gas-phase dissociative electron attachment e⁻ + TaF5(NMe3) → TaF4(NMe3) + F⁻ by r2SCAN-D4//ωB97X-D3(BJ) (remark: not checked against measurements) => thermochemical onset at 0 K 3.07 eV
electron-induced heterolytic cleavage WCl4Br → WCl4⁺ + Br⁻ in the gas phase by B2GP-PLYP-D3(BJ)//ωB97X-D3(BJ) (remark: not checked against measurements) => thermochemical onset at 0 K 7.07 eV
the gas-phase ion-pair formation e⁻ + MoO2Cl(OMe) → MoOCl(OMe)⁺ + O⁻ + e⁻ by B2GP-PLYP-D3(BJ)//ωB97X-D3(BJ) (remark: not checked against measurements) => thermochemical onset at 0 K 13.22 eV
gas-phase dissociative ionization e⁻ + SiH(OEt) → SiH⁺ + OEt + 2 e⁻ by B2GP-PLYP-D3(BJ)//ωB97X-D3(BJ) (remark: not checked against measurements; a structure keeps a stray imaginary mode) => thermochemical onset at 0 K 12.51 eV
dissociative ionization channel e⁻ + Ga(OAc) → OAc⁺ + Ga + 2e⁻ (gas phase, rearranged cation) by r2SCAN-D4//ωB97X-D3(BJ) (remark: not checked against measurements) => thermochemical onset at 0 K 12.44 eV
electron-impact fragmentation of Ir(SiH3)(CO)2 gas into the anion Ir(SiH3)(CO)⁻ and the cation CO⁺ by CCSD(T)//ωB97X-D3(BJ) (remark: not checked against measurements; includes a large, rough spin-orbit shift) => thermochemical onset at 0 K 13.90 eV
gas-phase dissociative electron attachment e⁻ + Hguan → (CH3)2NC(NH)NCH(CH3)2 + iPr⁻, parent molecule: N,N'-diisopropyl-N'',N''-dimethylguanidine by r2SCAN-D4//ωB97X-D3(BJ) (remark: not checked against measurements) => thermochemical onset at 0 K 3.31 eV
dissociative ionization of gaseous Ni(C2H4)(CO)2 to Ni(C2H4)(CO)⁺ + CO + 2e⁻ by electron impact by B2GP-PLYP-D3(BJ)//ωB97X-D3(BJ) (remark: not checked against measurements; the double hybrid and the other functionals disagree) => thermochemical onset at 0 K 10.25 eV
gas-phase dissociative ionization e⁻ + W(O)Me → WO + CH3⁺ + 2 e⁻ by CCSD(T)//ωB97X-D3(BJ) (remark: not checked against measurements; a ground state's spin is unsure) => thermochemical onset at 0 K 12.34 eV
gas-phase EI fragmentation pathway SiF2Br + e⁻ → SiFBr + F⁺ + 2e⁻ by r2SCAN-D4//ωB97X-D3(BJ) (remark: not checked against measurements) => thermochemical onset at 0 K 22.38 eV
gas-phase dissociative electron attachment e⁻ + Cu(NEt2) → Cu⁻ + NEt2 by r2SCAN-D4//ωB97X-D3(BJ) (remark: not checked against measurements) => thermochemical onset at 0 K 0.76 eV
gas-phase dissociative electron attachment e⁻ + Y(tBu)Cl2 → Y(tBu)Cl + Cl⁻ by B2GP-PLYP-D3(BJ)//ωB97X-D3(BJ) (remark: not checked against measurements) => thermochemical onset at 0 K 1.88 eV
gas-phase dissociative ionization e⁻ + SnMe(NMe2)3 → Sn(NMe2)3 + CH3⁺ + 2 e⁻ by r2SCAN-D4//ωB97X-D3(BJ) (remark: not checked against measurements) => thermochemical onset at 0 K 12.33 eV
e + HOCO → H + CO2+ + 2e (dissociative ionization, gas phase), parent molecule: hydroxyformyl radical by PBE0-D3(BJ)//ωB97X-D3(BJ) (remark: not checked against measurements) => thermochemical onset at 0 K 13.62 eV
gas-phase dissociative ionization e⁻ + GaMe2(OMe) → GaMe2 + OCH3⁺ (rearranged) + 2 e⁻ by ωB97M-V//ωB97X-D3(BJ) (remark: not checked against measurements) => thermochemical onset at 0 K 11.19 eV
gas-phase EI fragmentation pathway SiClBrI + e⁻ → SiClBr + I⁺ + 2e⁻ by PBE0-D3(BJ)//ωB97X-D3(BJ) (remark: not checked against measurements) => thermochemical onset at 0 K 12.00 eV